HSE06+BSE gives NaMgSbO4 in I-4, No. 82 (at p = 20 GPa) a binding energy of the first direct exciton of 0.560 eV, an energy of the lowest optically active exciton of 3.224 eV and a BSE refractive index at 589 nm of 1.927.
DFT (r2SCAN) gives Li2SrI4 in C2/m, No. 12 a volume per atom of 39.6 Å3/atom.
r2SCAN+rVV10 predicts that Pd3Bi in Pmmn, No. 59 has a volume per atom of 17.0 Å3/atom.
PET-OMAD-S (machine-learned potential) predicts that Ba2SiS4 (barium thiosilicate) in Ama2, No. 40 (using the Sr2SiS4 cell parameters) (remark: without LO-TO splitting) has a top zone-centre optical mode of 531 cm⁻¹.